Compound  Space group  Theory  Remark  Highest phonon wavenumber at q = 0 (without LO–TO splitting) [cm^-1]  measured
intermetallic NiIr2Cu5  No. 47  PET-OMat-S (machine-learned potential)  without LO-TO splitting  253  -
D022 TaAl3  No. 139  PBEsol  without LO-TO splitting  361  -
intermetallic W2FePt9  No. 123  PBEsol  without LO-TO splitting  189  -
Ca2ZnSb2 (calcium zinc antimonide)  No. 12  PBEsol  without LO-TO splitting  205  -
As1 In4 N1 P2  No. 6  PBEsol  without LO-TO splitting  484  -
CaYCo2Si  Imm2  PBEsol  without LO-TO splitting  402  -
intermetallic TaW2Al5  No. 123  EAM (force field)  doubtful: it relaxed to a cell whose proportions differ from the given one's by over 8%; without LO-TO splitting  286  -
Cs2InCl5  P4/mmm  PET-OMat-S (machine-learned potential)  without LO-TO splitting  257  -
NbZr5N5 (niobium zirconium nitride)  No. 12  PET-OMAD-S (machine-learned potential)  without LO-TO splitting  528  -
S  No. 154  LDA  doubtful: it relaxed to a cell whose proportions differ from the given one's by over 8%; without LO-TO splitting  438  S (orthorhombic (rhombic), Fddd): highest zone-centre phonon 473 cm⁻¹ (polycrystal, 300 K, Raman-active Ag internal mode, Raman scattering)
Hf1 Se1 Si1  No. 129  PBEsol  without LO-TO splitting  334  -
Ge3 Pd7 Si1  No. 187  SevenNet-l3i5 (machine-learned potential)  without LO-TO splitting  298  -
CrTiNbN3 (chromium titanium niobium nitride)  No. 107  PBEsol  not the ground state; without LO-TO splitting  689  -
RhPd3Cu4  I4/mmm  PBEsol  without LO-TO splitting  233  -
intermetallic MnRu  No. 221  PBEsol  without LO-TO splitting  231  -
CaLaFe4Si4 (calcium lanthanum iron silicide)  No. 123  PBEsol  without LO-TO splitting  434  -
As3 Pb2 Sb3 Sn1 Zn3  No. 8  PET-MAD-S 1.6 (machine-learned potential)  without LO-TO splitting  223  -
TiCu2Al  P63/mmc  PET-OMat-S (machine-learned potential)  without LO-TO splitting  342  -
TaNbAu8  P4/m  MACE-MPA-0 (machine-learned potential)  without LO-TO splitting  150  -
C14H24Pb2  No. 12  rVV10  without LO-TO splitting  3114  -
ScCuOSe  R-3m  SevenNet-0 (machine-learned potential)  without LO-TO splitting  485  -
Co2Cu4Al5In3  C2  PET-OMat-S (machine-learned potential)  without LO-TO splitting  370  -
SrAu2GeS4  I222  SevenNet-l3i5 (machine-learned potential)  doubtful: it relaxed to a cell whose proportions differ from the given one's by over 8%; without LO-TO splitting  330  -
intermetallic AgSn4  No. 68  r2SCAN  without LO-TO splitting  136  -
Ta2RuN3  P-6  PET-OMat-S (machine-learned potential)  without LO-TO splitting  716  -
intermetallic EuPtAl2  No. 166  r2SCAN  without LO-TO splitting  360  -
Ba2AgIn4Al3  P-4m2  HSE06  without LO-TO splitting  278  -
CdHg4Se2Te3  I-4m2  r2SCAN  without LO-TO splitting  156  -
TiRuNi3Si3 (titanium ruthenium nickel silicide)  No. 38  MACE-MPA-0 (machine-learned potential)  without LO-TO splitting  392  -
SrB6 (strontium boride)  No. 221  AM05  without LO-TO splitting  1250  -
Pb4MgS2Se3  R-3m  PET-OMat-S (machine-learned potential)  without LO-TO splitting  245  -
Nb2RuIrO8 (niobium ruthenium iridium oxide)  No. 44  MACE-MPA-0 (machine-learned potential)  without LO-TO splitting  721  -